Simulation summary

Within HSE03, Al2 In3 P4 Sb1 in No. 160 is found to have a volume of 25.2 Å³/atom.
Ag2 Cu3 Zn1 in No. 123 was studied in HSE06 hybrid DFT, where its volume equals 14.3 Å³/atom.
K1 Rh1 Se2 in No. 160 ((0001) plane strained biaxially by -1.5%) was studied in HSE06 hybrid DFT, where its volume equals 22.5 Å³/atom.
Hf1 Mg1 O6 Y2 in No. 146 was studied in vdW-DF2, where its volume equals 13.5 Å³/atom.
Within r2SCAN+D4, Hg1 Mg1 Se3 Zn1 in No. 156 is found to have a volume of 25.8 Å³/atom.
Bi1 Ga1 H1 Rb1 in No. 156 was studied in HISS+SOC, where its volume equals 28.1 Å³/atom.
CdHgS2 in P-4m2 (3 + 3 superlattice) was studied in DFT (PBEsol), where its volume equals 25.0 Å³/atom.
In4 La1 Y1 in No. 216 was studied in PET-MAD-S 1.6 (machine-learned potential), where its volume equals 26.4 Å³/atom.